Q: What does r2SCAN+rVV10 give for cubic lead diiodide in No. 225?
A: The crystallographic density Dx is 6.31 g/cm^3 and the E_coh is 2.62 eV atom⁻¹.
In the lab, PbI2 (P-3m1) shows a density of 6.16 g/cm³ (specific gravity) and a cohesive energy of 139.7 kcal/mol, or 2.019 eV per atom.

Task: estimate the r2SCAN+U result for triclinic RhPdMn2La4O12 in No. 2.
Answer: crystallographic density Dx 7.11 g/cm^3

Task: estimate the r2SCAN result for tetragonal ZnSrBaF6 in No. 107.
Answer: crystallographic density Dx 5.18 g/cm^3, energy relative to competing phases 50 meV/atom and E_coh 4.81 eV atom⁻¹

Q: What does r2SCAN give for trigonal Cu2La4S3 in No. 164?
A: The crystallographic density Dx is 5.95 g/cm^3, the energy relative to competing phases is 27 meV/atom, the E_coh is 5.26 eV atom⁻¹ and the density of states at the Fermi level is 0.60 per eV per atom.

Q: What does r2SCAN give for monoclinic Ca4FeCoC4N4 in No. 12?
A: The crystallographic density Dx is 3.12 g/cm^3, the E_coh is 5.34 eV atom⁻¹ and the density of states at the Fermi level is 0.091 per eV per atom.

Task: estimate the r2SCAN+rVV10 result for Rb3HgCl5 in Fm-3m.
Answer: crystallographic density Dx 2.95 g/cm^3, energy relative to competing phases 111 meV/atom and E_coh 2.82 eV atom⁻¹

Q: What does r2SCAN give for NaLaTc2O6 in Pmc21?
A: The crystallographic density Dx is 6.27 g/cm^3, the energy relative to competing phases is -34 meV/atom and the E_coh is 5.76 eV atom⁻¹.

Task: estimate the r2SCAN result for tetragonal FeCu2SiS4 in No. 115.
Answer: crystallographic density Dx 3.91 g/cm^3, energy relative to competing phases 153 meV/atom, E_coh 4.04 eV atom⁻¹ and density of states at the Fermi level 0.43 per eV per atom
Measurements on FeCu2SiS4 (orthorhombic, Pmn21) find a density of 3.85 g/cm³ (calculated from X-ray cell).

Q: What does r2SCAN+U give for triclinic Co4F15 in No. 1?
A: The crystallographic density Dx is 3.16 g/cm^3 and the energy relative to competing phases is 85 meV/atom.

Task: estimate the r2SCAN result for rhombohedral Zn5Pt2Pd2Rh in No. 166 (non-spin-polarized).
Answer: crystallographic density Dx 12.41 g/cm^3, E_coh 3.83 eV atom⁻¹ and density of states at the Fermi level 0.323 per eV per atom

Task: estimate the r2SCAN+rVV10 result for Tl2CaTe2 in R-3m.
Answer: crystallographic density Dx 6.86 g/cm^3 and E_coh 3.33 eV atom⁻¹

Q: What does r2SCAN+D3 give for orthorhombic NbNI in No. 59?
A: The crystallographic density Dx is 5.89 g/cm^3, the energy relative to competing phases is 70 meV/atom and the density of states at the Fermi level is 0.26 per eV per atom.

Task: estimate the r2SCAN result for TlPdSb2O8 in Immm.
Answer: crystallographic density Dx 7.53 g/cm^3, energy relative to competing phases 45 meV/atom and E_coh 3.94 eV atom⁻¹

Task: estimate the r2SCAN result for tetragonal NiCeAs2 in No. 129.
Answer: crystallographic density Dx 7.49 g/cm^3, energy relative to competing phases 45 meV/atom, E_coh 4.57 eV atom⁻¹ and density of states at the Fermi level 1.12 per eV per atom

Q: What does r2SCAN+U give for monoclinic FeMnLi2O4 in No. 15?
A: The crystallographic density Dx is 4.27 g/cm^3 and the energy relative to competing phases is 30 meV/atom.

Q: What does PBE give for tetragonal Ir2UGe2 in No. 129?
A: The crystallographic density Dx is 14.19 g/cm^3, the energy relative to competing phases is 19 meV/atom, the E_coh is 6.15 eV atom⁻¹ and the density of states at the Fermi level is 1.17 per eV per atom.